Simulation summary

We ran LDA+U on Rb₂NaMnF₆ [I4/mmm] and found that its maximum spin magnetic moment on a single atom is 3.692 Bohr magnetons.
When Ti₃VO₆ [R3] is calculated with HSE (remark: doubtful), the maximum spin magnetic moment on a single atom is 2.405 Bohr magnetons.
We ran GGA-PBEsol on NiBiAsO₅ [P1̄] and found that its maximum spin magnetic moment on a single atom is 1.570 Bohr magnetons.
We ran LDA+SOC on PaCl₄ [I4₁/amd] and found that its maximum spin magnetic moment on a single atom is 0.381 Bohr magnetons and its highest atom-resolved orbital moment m_L in absolute value is 0.982 Bohr magnetons.
When PbFe₂P₄O₁₄ [P1̄] is calculated with DFT-LDA (remark: not the ground state), the maximum spin magnetic moment on a single atom is 4.196 Bohr magnetons.
We ran r2SCAN+rVV10 on the elpasolite Cs₂NaFeCl₆ (110) surface (7.3 Å thick film) and found that its maximum spin magnetic moment on a single atom is 4.020 Bohr magnetons.
When an antimony-for-sulfur substitution (SbS) (site 1 of 3) in SrPS₃ [P2₁/c] (1 in every 24 substituted) is calculated with HSE (remark: doubtful), the maximum spin magnetic moment on a single atom is 0.288 Bohr magnetons.
When the InNiF₆ (101̄0) surface [R3̄] (7.3 Å thick film) is calculated with HSE, the maximum spin magnetic moment on a single atom is 2.191 Bohr magnetons.
When monoclinic SmNbO₄ is calculated with HSE, the maximum spin magnetic moment on a single atom is 4.886 Bohr magnetons.
We ran GGA-PBEsol on La₂FeSnO₆ [R3̄] (remark: not the ground state) and found that its maximum spin magnetic moment on a single atom is 3.417 Bohr magnetons.
We ran BLYP on Cs₂LiCrBr₆ [P3̄m1] and found that its maximum spin magnetic moment on a single atom is 2.861 Bohr magnetons.
When the (100) surface of HfFe4Ge6 [I-42m] (9.1 Å film) is calculated with DFT-LDA, the maximum spin magnetic moment on a single atom is 2.152 Bohr magnetons.
When LiTbSe2 [R-3m] is calculated with PBEsol+SOC, the maximum spin magnetic moment on a single atom is 5.695 Bohr magnetons and the highest atom-resolved orbital moment m_L in absolute value is 1.328 Bohr magnetons.
When Np4SO3 [Pm-3m] is calculated with TASK, the maximum spin magnetic moment on a single atom is 4.354 Bohr magnetons.
When KFeMo₂O₈ [P3̄m1] is calculated with r2SCAN+rVV10, the maximum spin magnetic moment on a single atom is 4.068 Bohr magnetons.
We ran HSE on the Ag₂Cu₂TeO₆ (010) surface [C2/m] (4.4 Å thick film) (remark: not the ground state) and found that its maximum spin magnetic moment on a single atom is 0.680 Bohr magnetons.
When a (100) film of Sr2NiO3Cl (about 8 Å thick) is calculated with optPBE-vdW, the maximum spin magnetic moment on a single atom is 0.795 Bohr magnetons.
When a hafnium-for-lutetium substitution (HfLu) in M'-LuTaO₄ [P2/c] (1 in every 4 substituted) is calculated with r²SCAN (remark: doubtful: differences from other cells or methods may come from unequal k-meshes, smearings or other settings), the maximum spin magnetic moment on a single atom is 0.415 Bohr magnetons.
We ran v2-sregTM on AcCuTeO₆ [P312] and found that its maximum spin magnetic moment on a single atom is 0.957 Bohr magnetons.
We ran HSE12s on a neutral vacancy on the rubidium sublattice (VRb) in RbCuCl₃ [I4/mmm] (40 atoms/cell) (remark: doubtful) and found that its maximum spin magnetic moment on a single atom is 0.759 Bohr magnetons.
We ran HISS on the (010) surface of WV2IrO8 [Imm2] (9.9 Å film) and found that its maximum spin magnetic moment on a single atom is 1.397 Bohr magnetons.
When a neutral Zn vacancy (site 6 of 6) in HgZn3S4 [R3m] (48-atom cell) is calculated with DFT-LDA, the maximum spin magnetic moment on a single atom is 0.016 Bohr magnetons.
When an indium-for-niobium substitution (InNb) in rhombohedral perovskite KNbO₃ (1 in every 7 substituted) is calculated with WC, the maximum spin magnetic moment on a single atom is 0.084 Bohr magnetons.
When VO₃ [C2/m] is calculated with rVV10, the maximum spin magnetic moment on a single atom is 0.624 Bohr magnetons.